Computed values

Crystal & Symmetry & Functional & Result \\
\hline
Y2N & P-3m1 & DFT (PBEsol) & density of states within about 0.2 eV of the Fermi level 1.104 states/eV per atom; mean Fermi velocity 2.610 10⁵ m/s; Drude plasma energy (mean over directions) 3.588 eV; Drude plasma energy (in the basal plane) 3.972 eV; Drude plasma energy (along c) 2.659 eV; resistivity times mean free path, ρλ (mean over directions) 12.12 10⁻¹⁶ Ω m² \\
CaAgZn2 & R3m & DFT (PBEsol) & density of states within about 0.2 eV of the Fermi level 0.463 states/eV per atom; mean Fermi velocity 7.455 10⁵ m/s; shear modulus (Hill average) 23.01 GPa; Young's modulus (Hill average) 59.05 GPa; elastic constant C11 112.2 GPa; elastic constant C12 41.11 GPa \\
CaZr2Pd2 & I4/mmm & MS1 & density of states within about 0.2 eV of the Fermi level 0.536 states/eV per atom \\
Cr2SiMoC4 & P3m1 & DFT (r2SCAN) & density of states within about 0.2 eV of the Fermi level 0.363 states/eV per atom; spin polarisation near the Fermi level 67.79 %; largest spin moment on one atom 1.950 μB \\